Simulation summary

SevenNet-0 (machine-learned potential) run on hexagonal PtAuAg2 (No. 187) (remark: without LO-TO splitting) finished: highest zone-center phonon frequency = 158 cm⁻¹
r2SCAN+D3(BJ) run on Bi2Te3-type In2Te3 (R-3m), +2.4% uniaxial strain along [0001], other dimensions held (remark: without LO-TO splitting) finished: highest zone-center phonon frequency = 157 cm⁻¹
r2SCAN+rVV10 run on Sn3MgO4 (Amm2) (remark: without LO-TO splitting) finished: highest zone-center phonon frequency = 583 cm⁻¹
PET-OMat-S (machine-learned potential) run on tetragonal Ni5Ag (No. 123) (remark: without LO-TO splitting) finished: highest zone-center phonon frequency = 275 cm⁻¹
PBEsol run on monoclinic ZnCd3SSe2Te (No. 8) (remark: without LO-TO splitting) finished: highest zone-center phonon frequency = 266 cm⁻¹
LDA run on tetragonal Be5S4Te (No. 119) (remark: without LO-TO splitting) finished: highest zone-center phonon frequency = 639 cm⁻¹
PET-MAD-S 1.6+D3(BJ) (machine-learned potential) run on rhombohedral Ga3Al4N7 (No. 160) (remark: without LO-TO splitting) finished: highest zone-center phonon frequency = 827 cm⁻¹
MACE-MPA-0 (machine-learned potential) run on tetragonal V2MoCu (No. 129) (remark: without LO-TO splitting) finished: highest zone-center phonon frequency = 264 cm⁻¹